Computed values

| Formula | Space group | System | Functional | Remark | Result | observed |
|---|---|---|---|---|---|---|
| Ru3Co2Al5 | R-3m | at 3 GPa | GGA-PBEsol | - | density of states N(E) averaged over approximately E_F ± 0.2 eV 0.658 states/eV per atom | - |
| trigonal Fr3RbK2Bi2 | P3m1, #156 | - | GGA-PBEsol | - | enthalpy of formation -0.35 eV atom⁻¹ | - |
| Zr3GeO8 | I-42m | at 4.5 GPa | r²SCAN | - | hole conductivity effective mass (directional harmonic mean) 1.954 m_e | - |
| triclinic C8H9NSe | P-1, #2 | at a pressure of 1 GPa | DD-RSH-CAM | - | calculated minimum direct band gap 3.808 eV | - |
| WSn3S4Se4 | R3m | - | GGA-PBEsol | - | enthalpy of formation -0.36 eV atom⁻¹ | - |
| tetragonal Mg4TiAg5 | P4/mmm, #123 | - | r²SCAN | - | R at 589 nm 65.56 %; index of refraction at 589 nm 2.202; optical constant k at λ = 589 nm 3.915; index of refraction at 193 nm 0.898; optical constant k at λ = 193 nm 1.482 | - |
| hexagonal Mg3Y3Au2Cu | P-62m, #189 | - | LDA | - | density of states N(E) averaged over approximately E_F ± 0.2 eV 0.801 states/eV per atom | - |
| tetragonal CrMnAl2 | P4/mmm, #123 | - | PET-OMat-S (machine-learned potential) | - | G_H 79.88 GPa; Young's modulus (Voigt–Reuss–Hill average) 193.9 GPa; C11 233.7 GPa; C12 30.52 GPa; C13 85.39 GPa; C33 150.2 GPa | - |
| monoclinic Co2AgNi5 | P2, #3 | +1.5% (001) biaxial strain | BLYP | - | density of states N(E) averaged over approximately E_F ± 0.2 eV 1.269 states/eV per atom; degree of spin polarisation around E_F -75.31 %; highest spin magnetic moment among all atomic sites 1.695 Bohr magnetons | - |
| tetragonal YBiO4 | I41/amd, #141 | -2.4% (001) biaxial strain | PET-OMat-S (machine-learned potential) | - | average volume per atom 15.6 Å3/atom | - |
| monoclinic AgCuSe6 | C2/m, #12 | -1% (100) biaxial strain | rev-vdW-DF2 | - | average volume per atom 24.1 Å3/atom | - |
| rhombohedral Nb3VCrN5 | R3m, #160 | - | r²SCAN | - | enthalpy of formation -1.06 eV atom⁻¹ | - |
| Sr2ZrPbO6 | R3 | - | HSE06 | doubtful: it includes the strain energy of another functional's geometry | enthalpy of formation -2.55 eV atom⁻¹ | - |
| CaS | P63/mmc | - | HSE12s | - | calculated energy gap 3.94 eV | CaS (NaCl structure, Fm-3m): band gap = 4.43 eV (2 K, indirect, X-Gamma) |
| tetragonal SrMoS4 | I41/amd, #141 | +1.5% (001) biaxial strain | vdW-DF-cx | - | effective mass of electrons 0.58 m_e | - |
| CaLaNi4As4 | P4/mmm | - | r²SCAN | - | B_0 98 GPa | - |